hexagonal La2O3 [P-3m1], vacancy of La, net spin 0 μB at charge -1 and 1 μB at charge -2, in a metastable form at charge -2 by DD-r²SCAN (remark: a lower electronic state was found; one charge is never the lowest (negative U); such values missed their lab check) => E(q = -1, Req of q = -2) − E(q = -1, Req of q = -1) 2.79 eV, E(q = -2, Req of q = -1) − E(q = -2, Req of q = -2) 3.53 eV
β-Si3N4, N-on-Si antisite (N_Si), overall spin moment 0 μB when the defect charge is -3, 1 μB when it is -4, metastable arrangement when it is -3 by DD-r²SCAN (remark: a lower electronic state was found; one charge is never the lowest (negative U); the same atoms are lower as another defect; an unsure charge correction; such values missed their lab check) => E(q = -3, Req of q = -4) − E(q = -3, Req of q = -3) 1.39 eV
wurtzite GaN [P6_3mc, No. 186], Sb on the N site (Sb_N), total spin moment of 1 μB in the +3 charge state and 2 μB in the +2 charge state by HISS (remark: the spin is unsure; a lower electronic state was found; such values missed their lab check) => E(q = +3, Req of q = +2) − E(q = +3, Req of q = +3) 0.90 eV, E(q = +2, Req of q = +3) − E(q = +2, Req of q = +2) 2.20 eV
low quartz (SiO2), Ir on the Si site (Ir_Si), overall spin moment 2 μB when the defect charge is +1, 3 μB when it is 0, metastable arrangement when it is +1 by HISS (remark: such values missed their lab check) => E(q = +1, Req of q = 0) − E(q = +1, Req of q = +1) 1.28 eV, Huang–Rhys factor in charge state +1, starting from the geometry of charge state 0 50, effective phonon energy ħΩ in charge state +1, along the +1/0 configuration coordinate 20 meV, E(q = 0, Req of q = +1) − E(q = 0, Req of q = 0) 1.36 eV, Huang–Rhys factor in charge state 0, starting from the geometry of charge state +1 45, effective phonon energy ħΩ in charge state 0, along the +1/0 configuration coordinate 24 meV
4H-SiC [P63mc], vacancy of Si, on the quasi-cubic site of Si, net spin 2 μB at charge -2 and 1 μB at charge -3 by HSE06 hybrid DFT (remark: such values missed their lab check) => E(q = -2, Req of q = -3) − E(q = -2, Req of q = -2) 0.33 eV, Huang–Rhys factor in charge state -2, starting from the geometry of charge state -3 4.5, effective phonon energy ħΩ in charge state -2, along the -2/-3 configuration coordinate 65 meV, E(q = -3, Req of q = -2) − E(q = -3, Req of q = -3) 0.33 eV, Huang–Rhys factor in charge state -3, starting from the geometry of charge state -2 4.2, effective phonon energy ħΩ in charge state -3, along the -2/-3 configuration coordinate 69 meV
bixbyite In2O3, Cu on the In site (Cu_In), In site in a shell of 6 O, mean radius 2.19 Å, charge states 0 and -1 with net moments of 2 μB and 1 μB respectively, the 0 state being metastable by HSE06 hybrid DFT (remark: such values missed their lab check) => E(q = 0, Req of q = -1) − E(q = 0, Req of q = 0) 0.86 eV, Huang–Rhys factor in charge state 0, starting from the geometry of charge state -1 21, effective phonon energy ħΩ in charge state 0, along the 0/-1 configuration coordinate 35 meV, E(q = -1, Req of q = 0) − E(q = -1, Req of q = -1) 0.98 eV, Huang–Rhys factor in charge state -1, starting from the geometry of charge state 0 28, effective phonon energy ħΩ in charge state -1, along the 0/-1 configuration coordinate 31 meV
diamond cubic Si [Fd-3m, No. 227], Ga-vacancy pair (Ga_Si–v_Si), total spin moment of 0 μB in the +1 charge state and 1 μB in the 0 charge state by r2SCAN meta-GGA (remark: such values missed their lab check) => E(q = +1, Req of q = 0) − E(q = +1, Req of q = +1) 0.10 eV, Huang–Rhys factor in charge state +1, starting from the geometry of charge state 0 7.4, effective phonon energy ħΩ in charge state +1, along the +1/0 configuration coordinate 14 meV, E(q = 0, Req of q = +1) − E(q = 0, Req of q = 0) 0.09 eV, Huang–Rhys factor in charge state 0, starting from the geometry of charge state +1 7.7, effective phonon energy ħΩ in charge state 0, along the +1/0 configuration coordinate 12 meV
monoclinic HfO2 [P21/c], As on O's site, on the O site with 3 Hf neighbours at a mean 2.08 Å, net spin 1 μB at charge +2 and 0 μB at charge +1, in a metastable form at charge +1 by HISS (remark: it has rearranged away from the named sites; one charge is never the lowest (negative U); such values missed their lab check) => E(q = +2, Req of q = +1) − E(q = +2, Req of q = +2) 0.98 eV, Huang–Rhys factor in charge state +2, starting from the geometry of charge state +1 24, effective phonon energy ħΩ in charge state +2, along the +2/+1 configuration coordinate 34 meV, E(q = +1, Req of q = +2) − E(q = +1, Req of q = +1) 1.00 eV, Huang–Rhys factor in charge state +1, starting from the geometry of charge state +2 24, effective phonon energy ħΩ in charge state +1, along the +2/+1 configuration coordinate 34 meV